According to r2SCAN+rVV10, MoSn5Se2 (space group P-3m1) has a plasma frequency spread Δω$_p$ (max − min) of 7.33 eV.
According to r2SCAN+rVV10, InNb$_6$Se$_2$S$_6$ (space group P-3) has a plasma frequency spread Δω$_p$ (max − min) of 3.91 eV.
According to r2SCAN+rVV10, NiAlSi$_2$ (space group P3m1) has a plasma frequency spread Δω$_p$ (max − min) of 4.97 eV.
According to r2SCAN+rVV10, Al$_8$C$_3$N$_4$ (space group R-3m) has a plasma frequency spread Δω$_p$ (max − min) of 2.40 eV.